{"compound": "Rb2H2S", "space_group": "I4/mmm", "method": "HSE06", "calculated smallest direct gap [eV]": 4.269}